First-principles data

rhombohedral AgLi in R-3m, No. 166 by r2SCAN+D3(BJ)-ATM+SOC → formation energy -0.1 eV per atom
trigonal Mn2ZrO6 in P-31m, No. 162 by SevenNet-0 (machine-learned potential) (remark: not the ground state) → elastic constant C44 96.86 GPa, Poisson's ratio (Hill average) 0.341, longitudinal speed of sound in a polycrystal 8.160 km/s, transverse speed of sound in a polycrystal 4.011 km/s, elastic Debye temperature 605.3 K
C15 Laves phase V2Ta, -2% uniaxial strain along [110] by hybrid DFT (HSE06) → lowest optical phonon at the zone centre (negative if imaginary) 91.35 cm⁻¹
monoclinic BaGeAs2O8 in C2/m, No. 12 by vdW-DF-cx → volume 14 Å³ per atom